DFT results

r2SCAN with spin-orbit coupling, by independent particles and with the shift to HSE06's gap, at 589 nm run on cubic Ti8ZnPb7O24 [Pm-3m], gap: HSE06, wavelength: 589, thickness: 500 finished: real part of the refractive index at 589 nm including spin-orbit effects (provided the direct gap exceeds the photon energy) = 2.83, refractive-index anisotropy Δn at 589 nm (when below the direct energy gap, including spin-orbit effects) = 0.000